Computed values

As8 Hg1 Si4 Zn3 (No. 17) by r2SCAN meta-GGA -> magnetic moment 0.00 μB/atom
sodium gadolinium chloride (NaGdCl4) (No. 2) by r2SCAN meta-GGA (remark: the magnetic order is undecided) -> magnetic moment 1.17 μB/atom
Er2Rh9B6 (P6/mmm) by r2SCAN meta-GGA (remark: 4f moments left out) -> magnetic moment 0.00 μB/atom
GeSi9 (P-4) by r2SCAN meta-GGA -> magnetic moment 0.00 μB/atom
spinel cadmium aluminate by r2SCAN meta-GGA -> magnetic moment 0.00 μB/atom
K2CuGaS3 (C2/m) by r2SCANh -> magnetic moment 0.00 μB/atom
molybdenum(III) oxide (Mo2O3) (No. 60) by r2SCAN meta-GGA -> magnetic moment 0.00 μB/atom
Cu3SbS4 (Pmn21) by r2SCAN meta-GGA -> magnetic moment 0.00 μB/atom
Ba2 N6 O6 Sr2 W3 Zr1 (No. 9) by r2SCAN+rVV10 -> magnetic moment 0.00 μB/atom
thallium gallium molybdenum oxide (TlGa3Mo3O11) (No. 186) by r2SCAN meta-GGA -> magnetic moment 0.00 μB/atom
terbium mercury selenide (Tb6HgSe4) (No. 63) by r2SCAN+rVV10 (remark: 4f moments left out) -> magnetic moment 0.00 μB/atom
Ge1 H2 O6 V2 (No. 62) by r2SCAN+U -> magnetic moment 0.00 μB/atom
Ag1 Ba1 Na1 O4 Si1 (No. 19) by r2SCAN meta-GGA -> magnetic moment 0.00 μB/atom
Ba3FeSi2O8 (C2/m) by r2SCAN meta-GGA -> magnetic moment 0.00 μB/atom
Ag1 Po1 (No. 194) by r2SCAN meta-GGA -> magnetic moment 0.00 μB/atom
Ag1 Bi1 Cu1 S4 Sb1 (No. 31) by r2SCAN+D4 -> magnetic moment 0.00 μB/atom
Co4 Cs1 Cu3 Ge2 O12 (No. 38) by r2SCAN+U -> magnetic moment 0.00 μB/atom
Ge2Sb2O9 (C2/c) by r2SCAN meta-GGA -> magnetic moment 0.00 μB/atom
Cs1 F12 H12 N3 Sn4 (No. 146) by r2SCAN meta-GGA -> magnetic moment 0.00 μB/atom
Ba4SrNiBi2 intermetallic (No. 55) by DFT (PBEsol) -> magnetic moment 0.00 μB/atom
tantalum molybdenum silicide (Ta2MoSi) (No. 86) by r2SCAN meta-GGA -> magnetic moment 0.00 μB/atom
monoclinic Li2ZrO3 (C2/c) by r2SCAN meta-GGA -> magnetic moment 0.00 μB/atom
B2 O6 Si1 Sr1 (No. 72) by r2SCAN meta-GGA -> magnetic moment 0.00 μB/atom
S6 Si1 W2 (No. 3) by r2SCAN+rVV10 -> magnetic moment 0.00 μB/atom